Simulation summary

| Compound | Case | Theory | Remark | Result |
|---|---|---|---|---|
| a free-standing (010) film of 8 cation layers cut from non-polar orthorhombic (Pbcn) Hf0.5Zr0.5O2 | indexed on a 4.9 × 5.7 × 5.2 Å cell, Hf and Zr in alternate planes, bare | r²SCAN+rVV10 | the same calculation in HSE06 missed its lab check; the k-mesh can miss a band edge | ionisation energy (from the bulk band edge, face with the higher vacuum level) 8.09 eV; ionisation energy (from the bulk band edge, face with the lower vacuum level) 7.61 eV |
| free-standing (110) slab of tetragonal (P42/nmc) ZrO<sub>2</sub> with 6 cation layers | Miller indices referred to a 3.6 × 3.6 × 5.2 Å cell, clean surface | one-shot HSE06 on r²SCAN+rVV10 orbitals and geometries | not checked against measurements; it may have no barrier to the lower form; only metastable; the k-mesh can miss a band edge | ionisation energy (mean of both faces) 8.18 eV; electron affinity (mean of both faces) 3.35 eV; computed band gap (counting any surface states) 4.83 eV |
| free-standing HfO<sub>2</sub> slab (parent phase: monoclinic P21/c, orientation: (010), cation layers: 6) | 1 O adsorbed as peroxide per 26 Å² cell on each surface | HSE06 on r²SCAN+rVV10 geometries | not checked against measurements; the k-mesh can miss a band edge | ionisation energy (mean of both faces) 9.03 eV; electron affinity (mean of both faces) 3.45 eV; computed band gap (counting any surface states) 5.59 eV |